Simulation summary

4H-carborundum, V$_\text{C}$ defect, 4H polytype, charge +1, spin 1/2, on the quasi-cubic site of C, about Cs symmetry, nucleus: Si with 4 C at 1.88 to 1.89 Å, 5.1 Å from the atom with the most spin
functional: r2SCAN on HSE06 geometries
spin density integrated over the atom's Voronoi cell: 0.005 electrons

diamond cubic elemental silicon (space group Fd$\bar{3}$m, #227), Mg$_\text{Si}$ defect, charge -1, spin 1/2, about C3v symmetry, nucleus: Si with 3 Si at 2.32 to 2.33 Å and 1 Mg at 2.66 Å, with the most spin
functional: DD-PBE0 on HSE06 geometries
spin density integrated over the atom's Voronoi cell: 0.341 electrons